product complex of the gas-phase abstraction Mo(PhEt)2 + OH → Mo(cyclo[C(CHCH3)CHCHCHCHCH])(PhEt) + H2O, doublet; PhEt: ethylbenzene
functional: ωB97X-D3(BJ)
scissile C–H bond distance: 2.21 Å
bond order (Mayer) of the C–H bond broken on going from reactants to products: 0.07
separation of the oxygen and hydrogen atoms between which the reaction forms a bond: 0.98 Å
Mayer bond order of the O–H bond formed in the reaction: 0.95

gas-phase reaction GaMe3(AsH3) → GaMe3 + AsH3
functional: ωB97M-V//PBE0-D3(BJ)
remark: this method missed its lab check
bond dissociation enthalpy at 298 K: 20.2 kJ mol⁻¹
Δ_rG (298 K, 1 bar): -20 kJ mol⁻¹
Δ_rG (500 K, 1 bar): -48 kJ mol⁻¹
Δ_rG (700 K, 1 bar): -76 kJ mol⁻¹

SiO₂ (amorphous, OH surface density 4.1/nm²), etch step (*O)3SiF + CHF3(g) → (*O)2SiF2 + *OCHF2 (CHF3 breaking the Si-O back bond), at the silicon atom that originally has one 1.58 Å Si-F bond and 1.60, 1.61 and 1.63 Å Si-O bonds, losing the 1.63 Å bond, 1.45 nm² per cell
functional: HSE06-D3(BJ)//r2SCAN+rVV10
remark: one patch of a glass that a learned potential made; one site of one small amorphous model; the reference surface relaxed to a lower form; the surface is metastable, as it has a lower form
theoretical band gap of the thin slab before the reaction step, including surface states: 7.35 eV
E_HOMO (slab, before reaction, vs. vacuum): -9.27 eV
pre-reaction lowest unoccupied energy level of the slab with respect to vacuum: -1.92 eV
theoretical gap between the highest occupied and lowest unoccupied levels of the thin slab with adsorbed products, including surface states: 7.40 eV

amorphous InGaZnO4, O atom (bonded to 3 In and 1 Ga; to 3 In without the defect; 2.81 Å from the defect) at interstitial H (charge +1; as a hydroxyl; nearest metals In at 2.5 Å, In at 2.7 Å, In at 2.7 Å, Ga at 2.7 Å and Ga at 2.8 Å)
functional: HSE06 on r2SCAN geometries
remark: such values missed their lab check; a learned potential made the glass
¹⁷O NMR quadrupolar coupling parameter C_Q: 3.24 MHz